formula	space group	case	method	result
C15 ZrCo2	Fd-3m	-	DFT-LDA	density of states within about 0.4 eV of the Fermi energy 1.267 states/eV per atom
HfTi$_3$N$_4$	R-3m, #166	-	DFT (PBE)	density of states within about 0.4 eV of the Fermi energy 0.404 states/eV per atom
1T-titanium(IV) telluride	-	iodine replacing tellurium, sublattice concentration 1/18	DFT-LDA	density of states within about 0.4 eV of the Fermi energy 0.524 states/eV per atom
ZnBi	Pbca	-	DFT (PBE)	density of states within about 0.4 eV of the Fermi energy 0.156 states/eV per atom
NbWMo$_2$S$_8$	P3m1, #156	neutral tungsten antisite on the molybdenum site (site 1 of 2), supercell of 36 atoms	PBE+D3(BJ)	density of states within about 0.4 eV of the Fermi energy 0.188 states/eV per atom
PtInAl	I-4m2	under +3.6% of biaxial strain in the (001) plane	SCAN	density of states within about 0.4 eV of the Fermi energy 0.373 states/eV per atom
TaNb$_3$AsP$_3$	Pmm2, #25	neutral tantalum antisite on the niobium site (next to 2 As and 4 P), supercell of 32 atoms	DFT (PBE)	density of states within about 0.4 eV of the Fermi energy 0.250 states/eV per atom
HfZr$_3$Ga$_2$	Fmm2, #42	-	DFT (PBEsol)	density of states within about 0.4 eV of the Fermi energy 0.953 states/eV per atom; E$_{mix}$ (ref. Zr$_2$Ga and Hf$_2$Ga, both I4/mcm) 0.425 meV atom⁻¹